{"compound": "amorphous SiO2 with 4.1 OH per nm²", "system": "reaction [C2F3O2]* + MoCl5 → Cl* + [C2F3O2]MoCl4 at a full inhibitor layer of CF3COOH (bound by CF3COOH + OH* → C2O2F3* + H2O; 3.4 per nm²), 1.45 nm² cell, gas at 10 Pa", "method": "transition-state theory on optB88-vdW//r2SCAN+rVV10", "remark": "not checked against measurements; one patch of a glass that a learned potential made; the slab has a lower form; with estimated vibrations", "log10 of the site-normalised net rate (s⁻¹) at 250 °C, parallel reactions not considered": -10.0, "log10 of the site-normalised net rate (s⁻¹) at 400 °C, parallel reactions not considered": -7.9, "log10 of the site-normalised net rate (s⁻¹) at 550 °C, parallel reactions not considered": -6.6}
{"compound": "amorphous Si₃N₄ with 4.3 NH₂ and 4.3 NH per 100 Å² of surface", "system": "reaction N-H* + AlHMe2 → N-AlHMe* + CH4 (AlHMe2 = hydridodimethylaluminium), cell footprint 1.16 nm², gas pressure set to 10 Pa", "method": "transition-state theory on optB88-vdW//r2SCAN+rVV10", "remark": "r2SCAN+rVV10 missed its lab check on sticking probabilities; a higher saddle may lie on the way; its edge-sharing tetrahedra may be unusually reactive; one patch of a glass that a learned potential made; the slab has a lower form; with estimated vibrations", "log10 of the site-normalised net rate (s⁻¹) at 150 °C, parallel reactions not considered": -0.1, "log10 of the site-normalised net rate (s⁻¹) at 250 °C, parallel reactions not considered": 2.4, "log10 of the site-normalised net rate (s⁻¹) at 350 °C, parallel reactions not considered": 3.5, "log10 of the site-normalised net rate (s⁻¹) at 450 °C, parallel reactions not considered": 2.9}